r2SCAN + a wind-force scattering model run on cubic tantalum (Ta) in Im-3m, #229, migration of a substitutional Ag impurity atom into a neighboring V_Ta, 2.86 Å jump with fractional vector 0.5, 0.5, 0.5 (remark: this method missed its lab check; the calculated sign isn't robust; its sign is often wrong in transition metals) finished: wind effective valence times resistivity, K, with the current parallel to the atomic jump (negative sign for a wind force along the electron flow) = 36 μΩ-cm
DFT (PBEsol) run on otherwise H-passivated Si(001)-(2×1) surface, band of the umbrella of GeH3 bonded to Ge (2 modes per cell) at the reacting site after the step Ge2H6(g) → GeH3* + GeH3* (at the two atoms of one dimer (bare Ge and bare Ge)), 2.4 nm² cell (remark: the product may have lower forms) finished: intensity-weighted harmonic frequency ΣI_iω_i/ΣI_i = 728 cm⁻¹
r2SCAN+rVV10 run on unsupported 6-cation-layer HfO2 (100) slab cleaved from the centrosymmetric orthorhombic Pbcn phase, indexed on a 4.9 × 5.7 × 5.2 Å cell, with 1 × (O replaced by 2 F) on each face per 30 Å² cell (remark: not checked against measurements) finished: mean cation q_Bader (cation layer 1 from the surface, two-face average) = 2.65 e, mean cation q_Bader (cation layer 2 from the surface, two-face average) = 2.66 e, mean cation q_Bader (cation layer 3 from the surface, two-face average) = 2.67 e
PBEsol ΔSCF on r2SCAN geometries run on monoclinic IGZO (InGaZnO4) in P2/m, #10, Al_Zn–Li_Zn complex, Ga and Zn ordered in rows, charge 0, atom: Li with 5 O at 1.94 to 2.47 Å, part of the defect (remark: such values missed their lab check, which had only other elements) finished: Li 1s core-level shift with respect to Li_Zn in the -1 charge state = 0.38 eV
optB88-vdW//r2SCAN+rVV10 run on bare Ru(0001) slab, reaction Ti(NMe2)4 → Ti(NMe2)3* + NMe2* (Ti(NMe2)4 = tetrakis(dimethylamido)titanium) at a full inhibitor layer of acetylacetone (enol) (bound by Hacac → C5H7O2* + ½ H2; 2.5 per nm²), 1.57 nm² cell (remark: not checked against measurements; the inhibitors move aside, over an unknown barrier) finished: reaction energy to the adsorbed products, relative to the separated reactants = 0.32 eV
B3LYP-D4/C-PCM run on the second intermediate in the aqueous cleavage of the Si-Ge bond of Si(GeH3)(OH)2-GeH3 (a cluster model of SiGe) by HF2⁻, no further explicit waters, etchant at 1 mol/L, associative path; at this point: with the bond broken and a new group on the center finished: distance between the central Si and the leaving Ge = 4.250 Å, new-bond length d(Si–F) = 1.629 Å, new bond–leaving group bond angle = 90 deg
DFT (r2SCAN) run on Si-site S at the symmetric tilt grain boundary with (112) boundary plane and [1-10] tilt axis in C11b WSi2, substituting on the most open Si site, one solute atom per 0.82 nm² (remark: not checked against measurements) finished: energy of the segregated solute minus that of the solute on a substitutional site in bulk WSi2 = -0.51 eV
optB88-vdW//rev-vdW-DF2 run on the reaction MoHCp2* → MoH(Cp)* + (Cp)* on Mo(111) (remark: the same calculation in rev-vdW-DF2 missed its lab check; the barrier may be too low, as DFT didn't follow the whole path; the barrier may be far too high, as the path may not begin at the reactant's lowest pose) finished: reaction barrier measured from the adsorbed reactant = 0.87 eV